Simulation summary

compound, space group, case, method, remark, result
gaseous Te(OH)(OEt), -, name: ethoxo(hydroxo)tellurium, G0W0@ωB97X-D3(BJ)//ωB97X-D3(BJ), not checked against measurements, "binding energy of occupied level 8 (counted from the highest, with levels of like energy grouped) 14.4 eV; binding energy of occupied level 9 (counted from the highest, with levels of like energy grouped) 15.3 eV; binding energy of occupied level 10 (counted from the highest, with levels of like energy grouped) 16.2 eV; binding energy of occupied level 11 (counted from the highest, with levels of like energy grouped) 16.7 eV; binding energy of occupied level 12 (counted from the highest, with levels of like energy grouped) 19.6 eV; binding energy of occupied level 13 (counted from the highest, with levels of like energy grouped) 20.9 eV"
bare rutile-phase GeO2(110) slab, -, "reaction Ge(HCOO)* + HCOOH(g) → Ge(HCOO)2* + H* (on O) at a top Ge atom (originally bonded to 5 O), 1.43 nm² cell", r²SCAN+rVV10, not checked against measurements; a state may be metastable; sensitive to the slab's thickness, reaction energy of the ligand's uptake -0.16 eV
gaseous Sn(nBu)Cl3, -, name: butyltrichlorotin, binary-encounter-Bethe (BEB) theory on G0W0 levels//ωB97X-D3(BJ), not checked against measurements, total electron-impact ionization cross section at 12 eV 0.201 Å²; total electron-impact ionization cross section at 15 eV 3.13 Å²; total electron-impact ionization cross section at 20 eV 9.20 Å²; total electron-impact ionization cross section at 30 eV 17.6 Å²; total electron-impact ionization cross section at 50 eV 24.1 Å²; total electron-impact ionization cross section at 70 eV 25.1 Å²
amorphous In-Ga oxide (In:Ga = 1:1), -, "Ga atom (bonded to 4 O; to 5 O without the defect; 2.86 Å from the defect) at interstitial H (charge -1; as H on metal; nearest metals Ga at 1.5 Å, Ga at 2.6 Å, Ga at 2.9 Å, In at 2.9 Å and Ga at 3.0 Å)", HSE06 on r²SCAN geometries, such values missed their lab check; a learned potential made the glass; usually not the lowest form at this charge; includes a lasting rearrangement of the glass, quadrupole coupling C_Q of ⁷¹Ga 14.9 MHz
"N dangling bond + H, backed by two Si, near the interface of Si3N4 on polar Al0.25Ga0.75N faces", -, "5.4 Å into the amorphous Si3N4 from interface 1, the metal face, (0001), of Al0.25Ga0.75N against Si3N4", HSE06, one site in one model, net spin moment (charge state 0) 0.00 μB
wurtzite ZnO(10-10) bearing 11.9 F per nm² after fluorination, -, "surface Zn atom (bonded to 2 O and F, and to 2 Cl of the adsorbate; 1.5 Å below the adsorbate-free surface's top heavy atom) beside reacted ZrCl4 (split into Cl3F2Zr (with F2 from the slab, on O and Zn) and Cl (on Zn)), coverage 0.75 per nm²", PBEsol ΔSCF on r²SCAN+rVV10 geometries, "its lab check passed, but had no case like this; the surface is metastable, as it has a lower form; its calibration, in a metal, may not carry over; other products may be lower", "core-level Zn 2p3/2 binding energy (from the vacuum level of the adsorbate-free surface, calibrated to one measured line) 1028.58 eV"
indium phosphide, "F-43m, #216", "ordered alloy with Si substituting for 1 of 8 P atoms, neutral In8P7Si cell of symmetry F-43m", PBEsol, -, mean lattice constant a (of the host's cell) 5.896 Å
4H-SiC, P63mc, "interstitial Ru, net spin 1 μB at charge +1 and 0 μB at charge 0, in a metastable form at charge 0", HSE06, "one charge is never the lowest (negative U); a lower electronic state was found; the carrier changes its orbital on the way; from an extrapolated curve; such barriers missed their lab check, and real ones can be far lower", classical capture barrier from the configuration-coordinate curves (electron capture at charge +1) 0.02 eV
gas-phase ligand exchange via proton transfer RhF6 + CH3C(O)OH → Rh(CH3C(O)O)F5 + HF, -, -, ωB97M-V//ωB97X-D3(BJ), -, Eckart tunneling factor at the highest transition state (100 °C) 1; Eckart tunneling factor at the highest transition state (200 °C) 1; Eckart tunneling factor at the highest transition state (300 °C) 1; Eckart tunneling factor at the highest transition state (400 °C) 1
c-boron nitride, -, "Mn on the B site (MnB), charge +2, spin 1, about Td symmetry, nucleus: N with 3 B at 1.58 Å and 1 Mn at 1.73 Å, 1.73 Å from the atom with the most spin, mean of 4 alike", HSE06, -, principal ¹⁴N hyperfine value (smallest in size) -1.04 MHz; principal ¹⁴N hyperfine value (middle in size) -1.04 MHz; principal ¹⁴N hyperfine value (largest in size) -9.01 MHz; core-polarization part of the isotropic ¹⁴N hyperfine coupling 2.44 MHz
zinc-blende CdTe, F-43m, "Mo on Cd's site, net spin 3 μB at charge +1 and 4 μB at charge 0", r²SCAN + one-dimensional multiphonon theory with HSE06 coupling, "from an extrapolated curve; such values missed their lab check badly, and real capture can be far faster", direct multiphonon capture cross-section at 300 K (hole capture at charge 0) 2.5e-18 cm²
"I-covered (0.6 per nm²) rearranged C54-TiSi2(001), starting from the bare surface", -, "reaction I(g) → I(surface), 1.57 nm² cell", r²SCAN+rVV10, not checked against measurements, mean reaction energy (from zero up to this coverage) -3.14 eV
a-SiO2 with F coverage of 4.1 nm⁻², -, "C atom (in CF2; bonded to 2 F, and to O and Si of the surface) of reacted CF2 (inserted into a surface Si-O bond), coverage 0.69 per nm²", PBEsol ΔSCF on r²SCAN+rVV10 geometries, "not checked against measurements; one small patch, and a learned potential made the glass; the surface is metastable, as it has a lower form; other products may be lower", core-level C 1s binding-energy shift (relative to C bonded to 2 F in gaseous CF2) -1.61 eV
a free-standing (100) film of 6 cation layers cut from polar orthorhombic (Pca21) Hf0.5Zr0.5O2, -, "polar axis c, Hf and Zr in alternate planes, 1×2 cell, bare, doped with 1 Ta for Hf and 1 N for O per 51 Å² cell, dopants in the second cation layer at the face with the lower vacuum level before doping", r²SCAN on r²SCAN+rVV10 geometries, the same calculation in r2SCAN+rVV10 missed its lab check; the doped film is only metastable; the doped film is only metastable with the dopants in the middle, segregation energy from the film's middle (negative if favorable) -0.161 eV per Ta
bare (111)-oriented Rh, -, "band of the Rh-C stretch of C bonded to Ni, O and Rh (mixed with the skeletal bend at Ni bonded to three C and three Rh; one mode per cell) at the reacting site after the step Ni(CO)4 → Ni(CO)3* + CO*, 1.0 nm² cell", r²SCAN+rVV10, not checked against measurements; the product may have lower forms, "infrared intensity (per cell, field normal to the surface) 1.8 km/mol"
the reaction TiO(CH3CH(CH3)O)3* → Ti(CH3CH(CH3)O)3* + O* on N/Ti-terminated TiN(100), -, -, rev-vdW-DF2, this method puts whole depositions too far uphill, reaction energy (each species adsorbed separately) 1.89 eV
hydroxylated m-ZrO2(-111) slab with 4.5 bridge-bonded OH per nm² of surface, -, "Cl atom (bonded to Si) of intact adsorbed SiH2Cl2, coverage 0.75 per nm²", HSE06 ΔSCF on r²SCAN+rVV10 geometries, "its lab check passed, but had no case like this; at best metastable, as a reacted form is lower; a bond of the surface opens", "core-level Cl 2p3/2 binding energy (from the vacuum level of the adsorbate-free surface, calibrated to one measured line) 202.91 eV"
"(Be, Ti) co-doped layered hexagonal AlN with 12.5% Be and 12.5% Ti on the cation sites, layers held flat", -, "stress-free, one quasi-random Al36Be6Ti6N48 cell", PBEsol, the same calculation in HSE06 missed its lab check, calculated band gap (counting any defect levels) 0.95 eV
a-InGaZnO (In:Ga:Zn = 5:1:3), -, "Zn atom (with a share of the trapped electrons; neighbours O at 1.98, 2.00 and 2.04 Å; nearest metal In at 2.58 Å; 2.99 Å from the defect) at interstitial H (charge -1; as a hydroxyl; nearest metals In at 2.5 Å, In at 2.6 Å, In at 2.6 Å, Ga at 2.7 Å and Zn at 3.0 Å)", HSE06 on r²SCAN geometries, "such values missed their lab check; a learned potential made the glass; it may ionize in a larger cell; metals trap two of the electrons, and in HSE06 such forms are almost never as stable as charge +1; the sign means little, as η is near 1", quadrupole coupling C_Q of ⁶⁷Zn -11.8 MHz; field-gradient asymmetry η 0.98
HF + Al(OH)2(PH2)(H2O) → PH3 + AlF(OH)2(H2O) (in water), -, "undissociated molecules at 1 mol/L in pure water, no explicit solvent", ωB97M-V/C-PCM//B3LYP-D4, checked against only a few measurements, Gibbs energy of reaction at 25 °C -151.8 kJ/mol
adsorbate-free Cu (111) facet, -, "C atom (bonded to 3 H and C) of intact adsorbed HexSH, coverage 0.67 per nm²", r²SCAN+rVV10, -, shortest bond length C-H 1.09 Å; longest bond length C-H 1.10 Å; bond length C-C 1.52 Å; height above the adsorbate-free surface's top heavy atom 3.5 Å
pristine (110) surface of rutile SnO2, -, "ordered monolayer of the carboxylic acid C7HF5O2 (R-COOH → RCOO* + H*, R = pentafluorophenyl, H* on a surface anion)", r²SCAN+rVV10 on rev-vdW-DF2 geometries, "not checked against measurements; sensitive to the slab's thickness; a small difference, which magnifies errors", "reaction energy per added molecule (on going from 1.86 to 2.33 per nm², negative if favourable) -2.9 eV; reaction energy per added molecule (on going from 2.33 to 3.11 per nm², negative if favourable) -2.6 eV"
"rearranged form of amorphous InGaZnO4 with OH, then modified (OH replaced by F: 3.4 per nm²)", -, "recoil ejection of InF from the surface, kick along the outward normal to the group InF as a whole, which has 4 In-O and 1 In-F bonds to the surface and whose In lies 1.99 Å below the highest atom, 1.16 nm² cell at 0 K, one trajectory after a recoil of 8.959 eV, the departing fragment being the kicked atoms with any ligands that hung on them, less any that have broken away", r²SCAN molecular dynamics, "may be off, as the trajectory didn't conserve energy well; a learned potential made the glass", kinetic energy of the departing fragment along the normal (at 193.3 fs) 0.24 eV; kinetic energy of the departing fragment along the normal (at 269.8 fs) 0.46 eV; kinetic energy of the departing fragment along the normal (at 335.8 fs) 0.34 eV; kinetic energy of the departing fragment along the normal (at 421.3 fs) 0.25 eV; kinetic energy of the departing fragment along the normal (at 497.8 fs) 0.39 eV
cubic AlSc, "Pm-3m, #221", "substrate-free layer, 3.1 nm thick, parallel to the (110) plane, 13 atomic layers, 300 K, current along [001], by projection on atomic spheres", r2SCAN, -, "share of the ballistic conductance (layer 7 from the top, Al/Sc) 7.3 %"